2H-MoS2 (P63/mmc) with Re on 12.5% of the Mo sites (2.3×10²¹ cm⁻³), bulk layered crystal, periodic array of neutral dopants, at the undoped r2SCAN+rVV10 lattice, no spin-orbit coupling / HSE06 on r2SCAN+rVV10 geometries (remark: not checked against measurements) / mean height above the valence-band top of the Re d level resonant with the conduction band 1.68 eV / lowest energy of the rhenium d level in the conduction band, referenced to the top of the valence band 1.34 eV / high-energy edge of the rhenium d level in the conduction band, measured from the top of the valence band 1.86 eV / filling fraction of the Re d band within the conduction band 11 % / Re weight (Re d level in CB) 34 %